Relaxed structures from a DFT study of the Ir vacancy at the 1/2⟨110⟩ 60° dislocation in Ir (Fm-3m)

They can include metastable forms and reference structures, such as a clean host or a free molecule. Learned potentials proposed many of the starting structures, and made any amorphous part.

The defect in the dipole's cell (Ir629), relaxed in PBEsol with the first 429 atoms held:
629
Lattice="41.2196 0 -0.6772 1.2199 26.5685 0.7014 0 0 8.1259" pbc="T T T"
Ir 29.19 1.041 -0.292
Ir 24.336 1.26 -0.314
Ir 26.027 3.374 -0.24
Ir 27.737 5.492 -0.171
Ir 22.82 5.698 -0.175
Ir 24.94 7.872 -0.109
Ir 20.484 8.04 -0.073
Ir 26.536 10.019 -0.053
Ir 41.806 18.627 -0.056
Ir 16.011 7.983 0.024
Ir 21.998 10.23 -0.01
Ir 28.119 12.183 -0.007
Ir 23.564 12.403 0.025
Ir 29.71 14.351 0.036
Ir 17.475 10.246 0.074
Ir 19.005 12.484 0.07
Ir 25.146 14.57 0.064
Ir 15.953 14.682 0.139
Ir 20.551 14.695 0.09
Ir 31.289 16.51 0.081
Ir 26.728 16.74 0.107
Ir 22.118 16.889 0.12
Ir 37.31 18.581 0.092
Ir 32.864 18.65 0.14
Ir 12.946 10.178 0.213
Ir 14.444 12.432 0.158
Ir 11.351 14.57 0.23
Ir 28.342 18.902 0.157
Ir 23.715 19.074 0.159
Ir 35.217 20.875 0.216
Ir 30.177 21.048 0.21
Ir 25.382 21.24 0.206
Ir 11.497 7.925 0.259
Ir 9.859 12.287 0.304
Ir 40.238 20.882 0.269
Ir 36.831 23.016 0.337
Ir 31.897 23.159 0.285
Ir 27.056 23.379 0.269
Ir 28.732 25.497 0.338
Ir 23.893 25.694 0.313
Ir 8.376 9.992 0.387
Ir 6.76 14.384 0.36
Ir 3.665 16.476 0.445
Ir 33.594 25.281 0.363
Ir 41.779 23.073 0.463
Ir 7.292 1.122 0.678
Ir 8.803 3.365 0.669
Ir 10.305 5.602 0.677
Ir 12.145 1.304 0.775
Ir 17.028 1.386 0.948
Ir 13.699 3.519 0.879
Ir 21.9 1.357 1.022
Ir 18.641 3.585 1.041
Ir 26.766 1.15 1.052
Ir 28.447 3.265 1.122
Ir 23.597 3.489 1.104
Ir 15.245 5.711 1.092
Ir 25.317 5.599 1.183
Ir 20.22 5.746 1.175
Ir 27.206 7.746 1.238
Ir 18.258 8.008 1.315
Ir 22.705 7.995 1.259
Ir 24.265 10.141 1.319
Ir 3.972 20.985 1.343
Ir 19.733 10.259 1.379
Ir 25.842 12.299 1.363
Ir 21.284 12.469 1.398
Ir 27.432 14.466 1.405
Ir 22.851 14.649 1.43
Ir 39.549 18.618 1.397
Ir 5.482 23.209 1.39
Ir 6.988 25.452 1.382
Ir 13.752 7.978 1.495
Ir 15.216 10.219 1.49
Ir 16.726 12.467 1.462
Ir 13.652 14.636 1.533
Ir 18.251 14.704 1.465
Ir 29.015 16.632 1.451
Ir 24.428 16.827 1.468
Ir 15.171 16.891 1.512
Ir 19.802 16.921 1.481
Ir 35.088 18.574 1.476
Ir 30.62 18.785 1.506
Ir 12.038 19.034 1.535
Ir 26.037 19 1.513
Ir 16.707 19.131 1.51
Ir 21.382 19.122 1.511
Ir 8.789 21.141 1.481
Ir 13.537 21.285 1.504
Ir 18.272 21.353 1.531
Ir 10.291 23.387 1.456
Ir 15.081 23.522 1.514
Ir 11.82 25.629 1.454
Ir 12.154 12.372 1.579
Ir 9.054 14.484 1.645
Ir 10.546 16.768 1.584
Ir 7.398 18.868 1.626
Ir 32.638 20.94 1.566
Ir 37.769 20.859 1.583
Ir 27.77 21.151 1.564
Ir 23.007 21.306 1.554
Ir 29.471 23.274 1.63
Ir 24.653 23.467 1.613
Ir 19.867 23.557 1.579
Ir 16.652 25.742 1.564
Ir 21.483 25.749 1.647
Ir 9.222 7.81 1.74
Ir 10.664 10.097 1.656
Ir 7.565 12.187 1.735
Ir 5.95 16.577 1.71
Ir 39.316 23.04 1.737
Ir 34.341 23.053 1.656
Ir 31.159 25.386 1.703
Ir 26.309 25.604 1.682
Ir 2.84 18.652 1.851
Ir 9.719 1.218 2.072
Ir 11.224 3.461 2.081
Ir 14.583 1.353 2.225
Ir 19.468 1.397 2.347
Ir 16.165 3.555 2.34
Ir 12.782 5.647 2.277
Ir 29.19 1.041 2.416
Ir 24.336 1.26 2.395
Ir 21.138 3.581 2.435
Ir 1.477 20.935 2.418
Ir 26.027 3.374 2.469
Ir 27.737 5.492 2.538
Ir 17.706 5.741 2.507
Ir 22.82 5.698 2.534
Ir 24.94 7.872 2.6
Ir 20.484 8.04 2.636
Ir 16.011 7.983 2.732
Ir 26.536 10.019 2.656
Ir 21.998 10.23 2.698
Ir 28.119 12.183 2.702
Ir 23.564 12.403 2.733
Ir 29.71 14.351 2.745
Ir 41.806 18.627 2.653
Ir 3.046 23.114 2.665
Ir 17.475 10.246 2.783
Ir 19.005 12.484 2.778
Ir 25.146 14.57 2.772
Ir 15.953 14.682 2.848
Ir 20.551 14.695 2.799
Ir 31.289 16.51 2.79
Ir 26.728 16.74 2.816
Ir 17.486 16.921 2.847
Ir 22.118 16.889 2.828
Ir 37.31 18.581 2.8
Ir 32.864 18.65 2.849
Ir 6.395 21.055 2.807
Ir 11.166 21.22 2.848
Ir 7.888 23.301 2.78
Ir 12.688 23.464 2.837
Ir 9.407 25.544 2.772
Ir 12.946 10.178 2.922
Ir 14.444 12.432 2.867
Ir 11.351 14.57 2.938
Ir 12.857 16.839 2.896
Ir 28.342 18.902 2.866
Ir 9.711 18.96 2.923
Ir 14.371 19.093 2.871
Ir 19.045 19.142 2.863
Ir 23.715 19.074 2.867
Ir 35.217 20.875 2.925
Ir 30.177 21.048 2.919
Ir 25.382 21.24 2.915
Ir 15.905 21.333 2.87
Ir 20.639 21.343 2.898
Ir 17.475 23.554 2.904
Ir 14.233 25.7 2.857
Ir 11.497 7.925 2.968
Ir 9.859 12.287 3.013
Ir 8.244 16.68 2.993
Ir 40.238 20.882 2.977
Ir 36.831 23.016 3.045
Ir 31.897 23.159 2.993
Ir 27.056 23.379 2.977
Ir 22.258 23.529 2.953
Ir 28.732 25.497 3.046
Ir 23.893 25.694 3.022
Ir 19.07 25.762 2.969
Ir 8.376 9.992 3.096
Ir 6.76 14.384 3.069
Ir 5.106 18.754 3.079
Ir 33.594 25.281 3.072
Ir 3.665 16.476 3.154
Ir 41.779 23.073 3.171
Ir 7.292 1.122 3.386
Ir 8.803 3.365 3.377
Ir 10.305 5.602 3.386
Ir 12.145 1.304 3.484
Ir 13.699 3.519 3.587
Ir 17.028 1.386 3.657
Ir 21.9 1.357 3.731
Ir 18.641 3.585 3.749
Ir 26.766 1.15 3.761
Ir 28.447 3.265 3.831
Ir 23.597 3.489 3.813
Ir 15.245 5.711 3.801
Ir 25.317 5.599 3.892
Ir 20.22 5.746 3.883
Ir 27.206 7.746 3.947
Ir 18.258 8.008 4.023
Ir 22.705 7.995 3.968
Ir 24.265 10.141 4.028
Ir 19.733 10.259 4.088
Ir 25.842 12.299 4.071
Ir 21.284 12.469 4.106
Ir 27.432 14.466 4.114
Ir 22.851 14.649 4.139
Ir 39.549 18.618 4.106
Ir 3.972 20.985 4.051
Ir 5.482 23.209 4.098
Ir 6.988 25.452 4.091
Ir 13.752 7.978 4.203
Ir 15.216 10.219 4.199
Ir 16.726 12.467 4.17
Ir 13.652 14.636 4.241
Ir 18.251 14.704 4.174
Ir 29.015 16.632 4.16
Ir 24.428 16.827 4.177
Ir 15.171 16.891 4.221
Ir 19.802 16.921 4.19
Ir 35.088 18.574 4.184
Ir 30.62 18.785 4.215
Ir 12.038 19.034 4.244
Ir 26.037 19 4.222
Ir 16.707 19.132 4.218
Ir 21.382 19.122 4.219
Ir 8.789 21.141 4.19
Ir 13.537 21.285 4.213
Ir 18.272 21.353 4.239
Ir 10.291 23.387 4.164
Ir 15.081 23.522 4.222
Ir 11.82 25.629 4.163
Ir 12.154 12.372 4.288
Ir 10.546 16.768 4.292
Ir 7.398 18.868 4.335
Ir 32.638 20.94 4.275
Ir 37.769 20.859 4.292
Ir 27.77 21.151 4.273
Ir 23.007 21.306 4.263
Ir 29.471 23.274 4.339
Ir 24.653 23.467 4.322
Ir 19.867 23.557 4.287
Ir 16.652 25.742 4.273
Ir 9.222 7.81 4.449
Ir 10.664 10.097 4.365
Ir 7.565 12.187 4.444
Ir 9.054 14.484 4.353
Ir 5.95 16.577 4.419
Ir 39.316 23.04 4.446
Ir 34.341 23.053 4.365
Ir 31.159 25.386 4.411
Ir 26.309 25.604 4.39
Ir 21.483 25.749 4.355
Ir 2.84 18.652 4.56
Ir 9.719 1.218 4.78
Ir 11.224 3.461 4.79
Ir 14.583 1.353 4.933
Ir 16.165 3.555 5.048
Ir 12.782 5.647 4.985
Ir 29.19 1.041 5.125
Ir 24.336 1.26 5.103
Ir 19.468 1.397 5.056
Ir 21.138 3.581 5.144
Ir 1.477 20.935 5.127
Ir 26.027 3.374 5.178
Ir 27.737 5.492 5.246
Ir 17.706 5.741 5.216
Ir 22.82 5.698 5.243
Ir 24.94 7.872 5.308
Ir 20.484 8.04 5.344
Ir 16.011 7.983 5.441
Ir 26.536 10.019 5.365
Ir 21.998 10.23 5.407
Ir 28.119 12.183 5.411
Ir 23.564 12.403 5.442
Ir 41.806 18.627 5.361
Ir 3.046 23.114 5.374
Ir 17.475 10.246 5.492
Ir 19.005 12.484 5.487
Ir 29.71 14.351 5.454
Ir 25.146 14.57 5.481
Ir 20.551 14.695 5.508
Ir 31.289 16.51 5.499
Ir 26.728 16.74 5.525
Ir 22.118 16.889 5.537
Ir 37.31 18.581 5.509
Ir 6.395 21.055 5.516
Ir 7.888 23.301 5.489
Ir 12.688 23.464 5.546
Ir 9.407 25.544 5.481
Ir 12.946 10.178 5.63
Ir 14.444 12.432 5.576
Ir 11.351 14.57 5.647
Ir 15.953 14.682 5.556
Ir 12.857 16.839 5.605
Ir 17.486 16.921 5.556
Ir 32.864 18.65 5.557
Ir 28.342 18.902 5.574
Ir 9.711 18.96 5.631
Ir 14.371 19.093 5.58
Ir 19.045 19.142 5.572
Ir 23.715 19.074 5.576
Ir 35.217 20.875 5.634
Ir 30.177 21.048 5.628
Ir 11.166 21.22 5.557
Ir 25.382 21.24 5.623
Ir 15.905 21.333 5.579
Ir 20.639 21.343 5.607
Ir 17.475 23.554 5.613
Ir 14.233 25.7 5.565
Ir 11.497 7.925 5.676
Ir 9.859 12.287 5.722
Ir 8.244 16.68 5.702
Ir 40.238 20.882 5.686
Ir 31.897 23.159 5.702
Ir 27.056 23.379 5.686
Ir 22.258 23.529 5.662
Ir 23.893 25.694 5.73
Ir 19.07 25.762 5.678
Ir 8.376 9.992 5.804
Ir 6.76 14.384 5.778
Ir 5.106 18.754 5.788
Ir 36.831 23.016 5.754
Ir 33.594 25.281 5.78
Ir 28.732 25.497 5.755
Ir 3.665 16.476 5.862
Ir 41.779 23.073 5.88
Ir 7.292 1.122 6.095
Ir 8.803 3.365 6.086
Ir 10.305 5.602 6.094
Ir 12.145 1.304 6.192
Ir 13.699 3.519 6.296
Ir 17.028 1.386 6.366
Ir 21.9 1.357 6.439
Ir 26.766 1.15 6.47
Ir 28.447 3.265 6.539
Ir 23.597 3.489 6.521
Ir 18.641 3.585 6.458
Ir 15.245 5.711 6.509
Ir 25.317 5.599 6.6
Ir 20.22 5.746 6.592
Ir 27.206 7.746 6.655
Ir 18.258 8.008 6.732
Ir 22.705 7.995 6.677
Ir 24.265 10.141 6.737
Ir 19.733 10.259 6.796
Ir 25.842 12.299 6.78
Ir 21.284 12.469 6.815
Ir 27.432 14.466 6.823
Ir 22.851 14.649 6.848
Ir 39.549 18.618 6.814
Ir 3.972 20.985 6.76
Ir 5.482 23.209 6.807
Ir 6.988 25.452 6.799
Ir 13.752 7.978 6.912
Ir 15.216 10.219 6.908
Ir 16.726 12.467 6.879
Ir 18.251 14.704 6.882
Ir 29.015 16.632 6.869
Ir 24.428 16.827 6.886
Ir 15.171 16.891 6.929
Ir 19.802 16.921 6.899
Ir 35.088 18.574 6.893
Ir 30.62 18.785 6.923
Ir 26.037 19 6.931
Ir 16.707 19.132 6.927
Ir 21.382 19.122 6.928
Ir 8.789 21.141 6.899
Ir 13.537 21.285 6.922
Ir 18.272 21.353 6.948
Ir 10.291 23.387 6.873
Ir 15.081 23.522 6.931
Ir 11.82 25.629 6.871
Ir 12.154 12.372 6.997
Ir 13.652 14.636 6.95
Ir 10.546 16.768 7.001
Ir 7.398 18.868 7.043
Ir 12.038 19.034 6.952
Ir 32.638 20.94 6.983
Ir 37.769 20.859 7.001
Ir 27.77 21.151 6.981
Ir 23.007 21.306 6.971
Ir 29.471 23.274 7.048
Ir 24.653 23.467 7.03
Ir 19.867 23.557 6.996
Ir 16.652 25.742 6.982
Ir 10.664 10.097 7.074
Ir 9.054 14.484 7.062
Ir 5.95 16.577 7.128
Ir 34.341 23.053 7.074
Ir 31.159 25.386 7.12
Ir 26.309 25.604 7.099
Ir 21.483 25.749 7.064
Ir 9.222 7.81 7.158
Ir 7.565 12.187 7.153
Ir 39.316 23.04 7.155
Ir 2.84 18.652 7.269
Ir 9.719 1.218 7.489
Ir 11.224 3.461 7.498
Ir 14.583 1.353 7.642
Ir 12.782 5.647 7.694
Ir 19.468 1.397 7.765
Ir 16.165 3.555 7.757
Ir 1.477 20.935 7.836
Ir 21.138 3.581 7.852
Ir 17.706 5.741 7.925
Ir 3.046 23.114 8.083
Ir 6.395 21.055 8.225
Ir 7.888 23.301 8.198
Ir 9.407 25.544 8.19
Ir 12.857 16.839 8.313
Ir 17.486 16.921 8.265
Ir 9.711 18.96 8.34
Ir 14.371 19.093 8.289
Ir 19.045 19.142 8.28
Ir 11.166 21.22 8.266
Ir 15.905 21.333 8.287
Ir 20.639 21.343 8.316
Ir 12.688 23.464 8.254
Ir 17.475 23.554 8.321
Ir 14.233 25.7 8.274
Ir 8.244 16.68 8.411
Ir 22.258 23.529 8.371
Ir 19.07 25.762 8.387
Ir 5.106 18.754 8.497
Ir 34.03 0.883 -0.261
Ir 38.847 0.86 -0.192
Ir 35.648 3.062 -0.194
Ir 30.854 3.169 -0.224
Ir 32.516 5.323 -0.164
Ir 40.421 3.076 -0.133
Ir 37.264 5.277 -0.142
Ir 34.157 7.496 -0.12
Ir 29.505 7.639 -0.12
Ir 35.756 9.677 -0.086
Ir 40.351 9.681 -0.11
Ir 31.118 9.808 -0.073
Ir 37.297 11.894 -0.064
Ir 38.825 14.125 -0.053
Ir 40.341 16.378 -0.073
Ir 32.695 11.981 -0.033
Ir 34.268 14.154 0.003
Ir 35.824 16.351 0.028
Ir 5.27 12.09 0.448
Ir 38.462 25.214 0.425
Ir 2.263 7.552 0.544
Ir 6.919 7.705 0.468
Ir 3.768 9.809 0.504
Ir 2.167 14.201 0.518
Ir 2.459 0.953 0.602
Ir 3.993 3.192 0.606
Ir 0.735 5.318 0.562
Ir 5.501 5.437 0.586
Ir 0.668 11.947 0.553
Ir 36.432 0.847 1.119
Ir 31.61 0.943 1.074
Ir 33.252 3.097 1.143
Ir 38.036 3.054 1.183
Ir 34.886 5.277 1.196
Ir 39.596 5.301 1.203
Ir 30.132 5.397 1.186
Ir 36.527 7.467 1.213
Ir 41.116 7.499 1.211
Ir 31.822 7.556 1.234
Ir 38.064 9.651 1.239
Ir 33.428 9.733 1.274
Ir 28.821 9.903 1.289
Ir 34.996 11.918 1.308
Ir 39.59 11.908 1.264
Ir 30.402 12.072 1.334
Ir 36.547 14.121 1.334
Ir 41.103 14.16 1.256
Ir 38.084 16.352 1.339
Ir 2.128 25.281 1.27
Ir 31.988 14.238 1.376
Ir 33.558 16.401 1.414
Ir 36.027 25.22 1.743
Ir 6.077 9.894 1.807
Ir 4.464 14.287 1.794
Ir 40.906 25.243 1.844
Ir 0.046 0.889 1.903
Ir 1.595 3.126 1.932
Ir 3.122 5.365 1.927
Ir 4.599 7.619 1.871
Ir 1.457 9.744 1.893
Ir 2.972 12.01 1.861
Ir 1.386 16.409 1.886
Ir 4.873 1.033 1.997
Ir 6.397 3.275 1.99
Ir 7.889 5.522 1.958
Ir 34.021 0.875 2.448
Ir 38.846 0.857 2.515
Ir 35.647 3.061 2.514
Ir 30.855 3.169 2.484
Ir 32.512 5.321 2.544
Ir 40.422 3.082 2.566
Ir 37.26 5.272 2.553
Ir 34.163 7.499 2.581
Ir 38.822 7.47 2.572
Ir 29.507 7.64 2.59
Ir 35.744 9.687 2.625
Ir 40.356 9.685 2.585
Ir 31.118 9.808 2.636
Ir 37.296 11.892 2.64
Ir 40.341 16.377 2.635
Ir 32.695 11.981 2.675
Ir 38.827 14.131 2.655
Ir 34.268 14.154 2.713
Ir 35.825 16.348 2.739
Ir 4.556 25.358 2.692
Ir 38.462 25.214 3.133
Ir 2.258 7.549 3.243
Ir 6.917 7.705 3.178
Ir 3.771 9.813 3.211
Ir 5.27 12.091 3.156
Ir 2.171 14.21 3.226
Ir 2.46 0.953 3.311
Ir 3.993 3.192 3.314
Ir 0.75 5.309 3.273
Ir 5.502 5.437 3.295
Ir 0.668 11.947 3.26
Ir 36.433 0.849 3.828
Ir 31.609 0.943 3.783
Ir 41.253 0.912 3.932
Ir 33.254 3.099 3.852
Ir 38.036 3.057 3.895
Ir 34.887 5.279 3.908
Ir 39.615 5.272 3.935
Ir 30.134 5.398 3.894
Ir 36.491 7.474 3.945
Ir 41.152 7.492 3.943
Ir 31.846 7.556 3.941
Ir 33.425 9.738 3.984
Ir 38.05 9.675 3.968
Ir 28.821 9.904 3.997
Ir 34.993 11.92 4.018
Ir 39.589 11.906 3.974
Ir 30.402 12.073 4.043
Ir 36.553 14.097 4.042
Ir 41.104 14.157 3.964
Ir 38.083 16.35 4.047
Ir 2.128 25.282 3.98
Ir 31.987 14.238 4.084
Ir 33.558 16.401 4.123
Ir 6.076 9.892 4.516
Ir 4.465 14.287 4.503
Ir 36.026 25.219 4.452
Ir 1.601 3.123 4.641
Ir 3.127 5.361 4.637
Ir 4.576 7.618 4.58
Ir 1.454 9.742 4.604
Ir 2.97 12.009 4.569
Ir 1.386 16.41 4.596
Ir 40.908 25.244 4.552
Ir 4.874 1.032 4.705
Ir 6.398 3.275 4.699
Ir 7.888 5.522 4.667
Ir 34.021 0.875 5.154
Ir 38.845 0.856 5.225
Ir 35.647 3.062 5.225
Ir 30.854 3.169 5.193
Ir 40.424 3.081 5.292
Ir 32.511 5.32 5.254
Ir 37.259 5.272 5.289
Ir 34.162 7.499 5.306
Ir 38.821 7.469 5.322
Ir 29.508 7.64 5.296
Ir 35.745 9.685 5.33
Ir 40.355 9.685 5.32
Ir 31.118 9.809 5.344
Ir 40.341 16.377 5.344
Ir 37.297 11.887 5.362
Ir 32.695 11.981 5.386
Ir 38.826 14.131 5.365
Ir 34.268 14.154 5.42
Ir 35.825 16.348 5.444
Ir 4.556 25.359 5.401
Ir 38.462 25.214 5.842
Ir 6.916 7.705 5.884
Ir 3.771 9.813 5.921
Ir 5.27 12.09 5.865
Ir 2.171 14.21 5.933
Ir 2.46 0.953 6.02
Ir 3.993 3.192 6.024
Ir 0.75 5.309 5.977
Ir 5.502 5.436 6.003
Ir 2.26 7.549 5.968
Ir 0.668 11.947 5.972
Ir 36.432 0.846 6.535
Ir 31.61 0.943 6.492
Ir 33.251 3.097 6.559
Ir 38.036 3.054 6.606
Ir 34.884 5.276 6.619
Ir 30.132 5.397 6.602
Ir 39.599 5.295 6.663
Ir 36.524 7.467 6.677
Ir 41.119 7.498 6.674
Ir 31.822 7.556 6.651
Ir 38.066 9.642 6.701
Ir 33.428 9.734 6.693
Ir 28.821 9.903 6.706
Ir 34.997 11.918 6.727
Ir 39.589 11.908 6.686
Ir 41.103 14.16 6.671
Ir 2.127 25.283 6.686
Ir 30.402 12.072 6.751
Ir 36.547 14.121 6.752
Ir 31.988 14.238 6.792
Ir 33.558 16.402 6.831
Ir 38.084 16.352 6.756
Ir 6.077 9.894 7.224
Ir 4.465 14.286 7.212
Ir 36.027 25.22 7.161
Ir 0.046 0.89 7.319
Ir 3.122 5.365 7.345
Ir 4.599 7.619 7.288
Ir 1.457 9.744 7.315
Ir 2.971 12.01 7.277
Ir 1.386 16.408 7.305
Ir 40.906 25.243 7.26
Ir 4.873 1.032 7.413
Ir 1.595 3.126 7.35
Ir 6.396 3.275 7.407
Ir 7.889 5.522 7.375
Ir 4.556 25.358 8.11
